Computed values

HSE06 gives the (010) surface of Zn2HfO4 [Pbam] (14.4 Å film) an EA of 2.40 eV.
HISS+SOC predicts that the (1 0 0) surface of Ba2Cu2Cd2S5 [C2/m] (6.6 Å thick layer) has an EA of 1.91 eV.
PBEsol predicts that the (1 1 0) surface of Cs3BP2 [C2/c] (6.6 Å thick layer) has an EA of 1.21 eV.
MS2 predicts that the (1 0 0) surface of Hf2N2Se [Immm] (7.1 Å thick layer) has an EA of 2.47 eV.
r2SCAN+D3(BJ) gives the (0 1 0) surface of BaO3 [Aea2] (3.6 Å thick layer) an EA of 1.31 eV.
HSE06 predicts that the (100) surface of Ga2STe2 [Imm2] (12.3 Å film) has an EA of 3.66 eV.
PBEsol predicts that the (1 0 0) surface of TlGaSe2 [I4/mcm] (15.9 Å thick layer) has an EA of 5.01 eV.
PBEsol+D3(BJ) predicts that the (0 1 0) surface of AgCd2GaSe4 [Cm] (4.2 Å thick layer) has an EA of 3.62 eV.